Computed values

We ran GGA-PBEsol on triclinic Ca2C4N4Se3S (space group P1) and found that its G_Hill is 16.30 GPa, its Young's modulus E in the Hill approximation is 41.34 GPa, its highest Gamma-point phonon wavenumber of the calculated cell is 2027 cm^-1, its VRH Poisson's ratio is 0.268, its polycrystalline longitudinal sound velocity is 4.134 km/s and its shear sound speed (polycrystalline) is 2.327 km/s. When trigonal K2SnSTe2 (space group P3m1) is calculated with PET-MAD-S 1.6 (machine-learned potential), the c44 is 18.66 GPa, the VRH Poisson's ratio is 0.372, the polycrystalline longitudinal sound velocity is 2.993 km/s, the shear sound speed (polycrystalline) is 1.349 km/s and the Θ_D (elastic) is 141.4 K. We ran MACE-MPA-0 (machine-learned potential) on trigonal Ni2In3 (space group P-3m1) (uniaxially strained by +1.6% along [11-20], zero transverse strain) (remark: without LO-TO splitting) and found that its top zone-centre optical mode is 189 cm^-1. When trigonal Sb2AlP2As (space group P-3m1) is calculated with PET-OMat-S (machine-learned potential), the lowest q = 0 optical phonon frequency ν_opt (minus sign if imaginary) is -100.3 cm^-1. When orthorhombic ScRhPdCu (space group Pmmm) is calculated with r²SCAN, the density ρ is 9.021 g/cm3, the average nearest-neighbor distance ⟨d_NN⟩ is 2.678 Å, the cell length a is 3.638 Å, the lattice parameter b is 3.930 Å, the c-axis length is 4.092 Å and the ⟨d⟩ from the Sc site to its 12 NNs is 2.751 Å. We ran MACE-MPA-0 (machine-learned potential) on tetragonal Cd5S3Te2 (space group I-4m2) (remark: without LO-TO splitting) and found that its top zone-centre optical mode is 253 cm^-1. We ran GGA-PBEsol on In4Ga3AlP8 (space group P-4m2) (remark: without LO-TO splitting) and found that its top zone-centre optical mode is 430 cm^-1. When triclinic CaMnBr5Cl (space group P1) is calculated with r²SCAN+rVV10, the cell length a is 6.335 Å, the lattice parameter b is 6.708 Å, the c-axis length is 6.761 Å, the density ρ is 3.781 g/cm3 and the average nearest-neighbor distance ⟨d_NN⟩ is 2.446 Å. We ran WC on trigonal Be3Zn3S4Te2 (space group P3m1) and found that its calculated bandgap energy is 1.27 eV. When tetragonal PdNi2ZnCd2 (space group I4mm) is calculated with vdW-DF3-opt1 (remark: doubtful: it includes the strain energy of another functional's geometry), the PdNi2Zn3–PdNi2Cd3 mixing energy (P4/mmm endmembers as reference) is 31.10 meV per atom. When K2SnHfSe4 (space group P2/m) is calculated with GGA-PBEsol, the bulk modulus K is 38 GPa. We ran LAK on hexagonal MnGa2Sn6 (space group P-62m) (remark: not the ground state) and found that its magnetic moment is 0.37 μB per atom.